Simulation summary

## clean Ru(0001), RuO4 adsorbed on a full inhibitor layer of pyridine (bound by pyridine → pyridine*; 2.5 per nm²), less one molecule per cell,, in-plane cell area 1.57 nm²
r2SCAN+rVV10 results
minimum interatomic distance between O of the adsorbed molecule and Ru of the substrate surface: 1.95 angstrom
Ru height of the precursor above the pristine layer's top heavy atom: 0.5 angstrom
net Bader charge of the adsorbed molecule: -1.47 e

## hydroxyl-covered wurtzite-type ZnO(0001) bearing 5.6 bridge-bonded OH groups per square nanometer, C atom (in C5H7O2; bonded to O and 2 C; one of 2 alike) of reacted acetylacetone (enol) (split into C5H7O2 (on Zn) and H (on O)), areal coverage of 0.92 per square nanometer
HSE06 ΔSCF on r2SCAN+rVV10 geometries results
remark: not checked against measurements; the slab has an unscreened polarization field; other products may be lower; less sure, as electrons probably drifted into a level that the hole pulls down
C 1s XPS chemical shift with respect to the C atom of gaseous acetylacetone that is bonded to O and 2 C and lies 1.25, 1.43 and 1.50 Å from its non-hydrogen neighbours: -2.37 eV

## a-InGaZnO<sub>4</sub>, reaction Zn-O + HF → Zn-F + H-O of one molecule with one Zn-O bond, min. found across such bonds
rev-vdW-DF2 on r2SCAN+rVV10 geometries results
remark: the same calculation in r2SCAN+rVV10 missed its lab check on reaction energies; a learned potential made the glass; the search is unsure in glasses with a metal; includes a lasting rearrangement of the glass
net reaction energy E<sub>rxn</sub> (reference: molecule in vacuum and empty glass matrix, negative values favorable): -1.04 eV

## ε-NiIn, geometry optimized at the r²SCAN level
r2SCAN with spin–orbit coupling results
areal ballistic conductance for transport normal to the (0001) plane: 0.913 ×10¹⁵ S/m²
areal ballistic conductance for transport normal to the (10-10) plane: 0.320 ×10¹⁵ S/m²
areal ballistic conductance for transport normal to the (11-20) plane: 0.322 ×10¹⁵ S/m²
areal ballistic conductance for transport normal to the (10-11) plane: 0.707 ×10¹⁵ S/m²

## gas-phase reaction MoOFCl⁻ → MoOCl + F⁻
ωB97M-V//ωB97X-D3(BJ) results
remark: not checked against measurements
dissociation energy (T = 0 K): 4.28 eV

## native copper oxide modeled as Cu<sub>2</sub>O(100) with 5.6 bridging OH nm⁻², reaction O-H* + hexyne → O-(hexyne·H)* (hexyne = 3-hexyne), in-plane cell area 1.43 nm²
HSE06-D3(BJ)//r2SCAN+rVV10 results
remark: r2SCAN+rVV10 missed its lab check on barriers; a lower path may exist
E<sub>TS</sub> − E<sub>IS</sub>, with the adsorbed state as initial state (IS): 1.98 eV
ΔE<sub>TS</sub> (vs. separated reactants): 1.14 eV

## a-SiO<sub>2</sub> (4.1 OH/nm²), trimethylaluminium adsorbed on a full inhibitor layer of acetic acid (bound by AcOH + OH* → C2H3O2* + H2O; 3.4 per nm²), in-plane cell area 1.45 nm²
rev-vdW-DF2//r2SCAN+rVV10 results
remark: not checked against measurements; one patch of a glass that a learned potential made; the slab has a lower form
molecular ΔE<sub>ads</sub> (negative for binding): -1.06 eV

## EtCOOH adsorbed on Si(100)-(2×1), with one Cl on each dimer atom, molecular adsorption, coverage 0.85 nm⁻²
HSE06-D3//r2SCAN+rVV10 results
remark: not checked against measurements; at best metastable, as a reacted form is lower in r2SCAN+rVV10
adsorption energy, negative when adsorption is favourable: -0.29 eV

## Cu on Ru's site in amorphous Ru37Ta37N26, mean over sites
RPBE on r2SCAN geometries results
remark: not checked against measurements; a learned potential made the glass; only 2 sites gave a value; sites were chosen for an easy hop of the host's atom
barrier to jump into a neighbouring Ru vacancy: 0.72 eV

## unsupported 6-cation-layer ZrO<sub>2</sub> (001) slab cleaved from the antipolar Pbca phase, indices for (a, b, c) = (10.1, 5.3, 5.1) Å, 2 H<sub>2</sub>O(ads) per 53 Å² on each side
r2SCAN+rVV10 results
remark: not checked against measurements
avg. bond length of surface O (CN = 2): 1.99 angstrom
average q<sub>Bader</sub> of surface O bound to 2 cations: -1.28 e
avg. bond length of surface O (CN = 3): 2.10 angstrom
average q<sub>Bader</sub> of surface O bound to 3 cations: -1.31 e
avg. bond length of surface O (CN = 4): 2.21 angstrom
average q<sub>Bader</sub> of surface O bound to 4 cations: -1.35 e

## Si-Cl bond breaking in SiCl<sub>2</sub>(OH)-Cl (etchant: HF, solvent: water), associative pathway, 3 additional explicit waters, etchant concentration 1 mol/L
LC-ωPBE-D3(BJ)/SMD//B3LYP-D4 results
remark: this method missed its lab check
Gibbs free energy of the reactant complex relative to the separated reactants at 25 °C: 14.7 kJ mol⁻¹
free energy of activation from the separated reactants to the first transition state at 25 °C (Si–F bond formation with 2 hydrogen transfers): 49.7 kJ mol⁻¹
Gibbs free energy of the intermediate (adduct) relative to the separated reactants at 25 °C: 4.5 kJ mol⁻¹
ΔG of TS2 vs. separated reactants (Si–Cl cleavage, 25 °C): 11.4 kJ mol⁻¹
Gibbs energy ΔG of the post-reactive complex relative to the reactants at infinite separation (25 °C): -21.4 kJ mol⁻¹

## amorphous Si3N4 with 4.3 NH2 and 4.3 NH per nm², reaction C7H5O2* + H* → C6H6 + CO2* at a full inhibitor layer of benzoic acid (bound by PhCOOH + NH2* → C7H5O2* + NH3; 4.3 per nm²), 1.16 nm² cell
rev-vdW-DF2//r2SCAN+rVV10 results
remark: r2SCAN+rVV10 missed its lab check on layers' densities and losses; its edge-sharing tetrahedra may be unusually reactive; one patch of a glass that a learned potential made; the slab has a lower form
activation energy (E<sub>act</sub>): 3.62 eV
ΔE<sub>rxn</sub> to the adsorbed products: 0.24 eV
E<sub>rxn</sub>, separated final state: 0.74 eV
reaction energy for desorption of the gaseous product: 0.50 eV

## gas-phase dissociative electron attachment e⁻ + MoO(Me-amd)2 → MoO(Me-amd)⁻ + Me-amd, Me-amd: N,N'-dimethylacetamidinato
ωB97M-V//ωB97X-D3(BJ) results
remark: not checked against measurements; a ground state's spin is unsure
minimum energy thermochemically required for the reaction at 0 K: 4.36 eV

## aqueous [Fe(NH3)(OH)(H2O)4]²⁺, octahedral, sextet
B3LYP-D4/C-PCM with 12 explicit outer waters results
average Fe–N distance for coordinated ammonia: 2.134 angstrom
average iron–hydroxide bond distance: 1.882 angstrom
Fe–water bond distance (avg.): 2.110 angstrom
number of hydrogen bonds donated to outer-sphere water molecules: 11
H-bond count with outer waters (solute as acceptor): 3

## gas-phase silylation reaction HfF<sub>4</sub> + SiH<sub>4</sub> → Hf(SiH<sub>3</sub>)F<sub>3</sub> + HF
transition-state theory with Eckart tunneling on ωB97M-V//ωB97X-D3(BJ) results
remark: not checked against measurements
log10 k<sub>HPL</sub> at 100 °C (k in cm³/molecule/s): -40.7
log10 k<sub>HPL</sub> at 200 °C (k in cm³/molecule/s): -34.6
log10 k<sub>HPL</sub> at 300 °C (k in cm³/molecule/s): -30.6
log10 k<sub>HPL</sub> at 400 °C (k in cm³/molecule/s): -27.7

## m-HfO<sub>2</sub> (P21/c) with 12.5 cat.% Si clustered on adjacent cation sites, Hf<sub>28</sub>Si<sub>4</sub>O<sub>64</sub> supercell, zero stress
r2SCAN+rVV10 results
remark: the monoclinic phase is strongly distorted
beta angle of the monoclinic unit cell: 97.5 °
volume per cation: 33.34 Å³

## bilayer of H-WSTe (S-W-Te from the bottom) on MoSe2 in AbA BcB stacking, stacking listed bottom to top, anions in uppercase, layers strained to a common in-plane lattice constant
rev-vdW-DF2 with spin-orbit coupling results
remark: not checked against measurements
Γ-point valence band edge referenced to the upper vacuum level: -3.873 eV
layer 1 contribution to the VBM (layers counted from the bottom): 48 %
layer 2 contribution to the VBM (layers counted from the bottom): 52 %
E<sub>C</sub> − E<sub>vac</sub>,top at 0.56 of the Γ→K path: -3.346 eV
wavefunction weight on layer 1 from the bottom at the conduction band edge E<sub>c</sub>: 7 %
wavefunction weight on layer 2 from the bottom at the conduction band edge E<sub>c</sub>: 93 %

## gaseous MoF(OH)⁻, sextet, anion of: fluoro(hydroxo)molybdenum
ωB97M-V//ωB97X-D3(BJ) results
remark: a ground state's spin is unsure
electronic energy gap (quartet minus sextet): -0.15 eV

## an N dangling bond (backed by two Si) near the interface of Si3N4 on the polar faces of GaN, 2.4 Å into the amorphous Si3N4 from interface 2, the N face, (000-1), of GaN against Si3N4, total charge 0, reaction: N-H + H′2 → N-H′ + HH′
HISS results
remark: one path at one site in one model; an end point may not be fully relaxed; the path dips below its start; not checked against measurements
initial-state energy E<sub>IS</sub> referenced to the isolated neutral passivated dangling bond and H<sub>2</sub>(g): 0.34 eV

## TiN(100) (clean surface), reaction MoO2Br2 → MoO2Br2* (between the inhibitors) at a full inhibitor layer of aniline (bound by aniline → C6H6N* + ½ H2; 4.5 per nm²), at a gas pressure of 10 Pa, in a 1.78 nm² simulation cell
transition-state theory on r2SCAN+rVV10 results
remark: not checked against measurements; from a constrained structure, not a true saddle; the top may be a constrained point on the way into the layer; with estimated vibrations
log10 of the backward rate constant (s⁻¹) at 400 °C: -9.7
base-10 logarithm of the reactive sticking coefficient, 400 °C: -9.4

## loss of N(CH<sub>3</sub>)<sub>2</sub> from surface-bound AlH<sub>2</sub>(N(CH<sub>3</sub>)<sub>2</sub>), giving AlH<sub>2</sub>* + N(CH<sub>3</sub>)<sub>2</sub>*, on Al/Rh-terminated RhAl(110)
rev-vdW-DF2 results
remark: this method puts whole depositions too far uphill
ΔE of reaction with adsorbates at infinite separation: 0.69 eV

## wurtzite ZnO with 33.3% Mg on the cation sublattice, (0001) thin film under -2% biaxial strain, one quasirandom Zn<sub>32</sub>Mg<sub>16</sub>O<sub>48</sub> supercell
DFT-LDA results
remark: not checked against measurements
unit-cell parameter a: 3.140 angstrom
lattice parameter c: 5.225 angstrom

## the gas-phase dissociation MoCl3⁺ → MoCl2 + Cl⁺
ωB97M-V//ωB97X-D3(BJ) results
remark: not checked against measurements
dissociation energy (T = 0 K): 7.81 eV

## amorphous InGaZnO_x (In/Ga/Zn molar ratio 3/1/1), In atom (bonded to 6 O; 3.88 Å from the defect) at an O vacancy (charge +2; the missing O was bonded to 2 In, 1 Ga and 1 Zn; nearest metals Zn at 2.1 Å, In at 2.4 Å, Ga at 2.5 Å, In at 2.7 Å and Zn at 3.3 Å)
DFT (r2SCAN) results
remark: not checked against measurements; a learned potential made the glass; includes a lasting rearrangement of the glass; without the cell's charged background, about 0.2 eV higher per unit of positive charge; with the core hole its sign may differ
ΔE<sub>B</sub>(In 1s, initial state) with respect to the pristine-film In average: 0.07 eV
initial-state In 1s core-level shift (CLS) from the same atom's binding energy in the pristine structure: 0.14 eV

## amorphous ternary oxide containing indium and gallium in a mole ratio of 1 to 1, O atom (neighbours Ga at 1.88 Å (which has 4 O), In at 2.03 Å (4 O), In at 2.19 Å (5 O); 2.25 Å from the defect) at an O vacancy (charge +1; the missing O was bonded to 3 In and 1 Ga; nearest metals In at 1.9 Å, In at 2.1 Å, Ga at 2.4 Å, In at 2.6 Å and In at 3.8 Å)
LAK on r2SCAN geometries results
remark: a learned potential made the glass; this form is never the stable one in HSE06
s-like net spin within the atom's PAW radius: 0.006 electrons
p contribution to the atom's net spin in its projector augmented-wave (PAW) sphere: 0.051 electrons

## gas-phase dissociative ionization e⁻ + Ti(NMe2)(OH)3 → Ti(OH)3 + NMe2⁺ + 2 e⁻
PBE0-D3(BJ)//ωB97X-D3(BJ) results
remark: not checked against measurements; a ground state's spin is unsure; the ion is taken intact, though it has a lower isomer
minimum energy thermochemically required for the reaction at 0 K: 11.61 eV

## the reaction NiCp(NO)(g) + 4 SiH3Cl(g) → NiSi2(s) + 1/3 CpH(g) + 2 SiCl2(g) + 2/3 C2H2(g) + HCN(g) + CO(g) + 19/3 H2(g)
optB88-vdW//rev-vdW-DF2 results
remark: this method missed its lab check, putting depositions too far uphill
ΔE<sub>elec</sub> of reaction: 3.07 eV
reaction free energy at 200 °C with each gas at 1 bar: -1.41 eV
reaction free energy at 300 °C with each gas at 1 bar: -2.23 eV
reaction free energy at 400 °C with each gas at 1 bar: -3.06 eV

## gaseous tBu⁻, singlet, anion of: tert-butyl radical
ωB97X-D3(BJ) results
remark: the ion is at best metastable
zero-point energy: 3.123 eV

## gas-phase reaction AlEt2Cl + HF → AlEt2F + HCl
transition-state theory on ωB97M(2)//PBE0-D3(BJ) results
remark: not checked against measurements; the saddle lies below the separated products; the reactants first form a complex; the barrier from the reactants' complex may be much higher
log10 of the pseudo-first-order rate constant in s⁻¹ at 100 Pa of co-reactant and 200 °C: 5.9
log10 of the pseudo-first-order rate constant in s⁻¹ at 100 Pa of co-reactant and 300 °C: 5.3
log10 of the pseudo-first-order rate constant in s⁻¹ at 100 Pa of co-reactant and 400 °C: 4.9

## reaction 5/2 [Al(N(CH3)2)3]2(g) + TaBr5(g) → Ta(s) + 5 Al(N(CH3)2)2Br(g) + 5 CH3NCH2(g) + 5/2 H2(g)
ωB97M(2) with measured sublimation enthalpies results
remark: the same calculation in ωB97M-V missed its lab check
enthalpy change of the reaction at 298 K: 9.96 eV

## wurtzite AlN with 33.3% La on the cation sublattice, (0001) film, ε<sub>xx</sub> = ε<sub>yy</sub> = -2%, single SQS cell (Al<sub>32</sub>La<sub>16</sub>N<sub>48</sub>), single ferroelectric domain
r2SCAN+rVV10 results
remark: not checked against measurements
piezoelectric constant e<sub>33</sub>: 0.76 C/m²
piezoelectric constant e<sub>31</sub>: -0.86 C/m²
piezoelectric constant e<sub>15</sub>: -0.89 C/m²
effective thin-film piezoelectric coefficient e<sub>31</sub>,f: -1.19 C/m²

## cubic AlAs [F-43m], intrinsic-type stacking fault on the (111) plane, ε<sub>∥</sub> = +2% (biaxial, in-plane, tension positive)
LDA on r2SCAN geometries results
−eΔφ across the fault, going toward the cation face (φ = electrostatic potential): 0.062 eV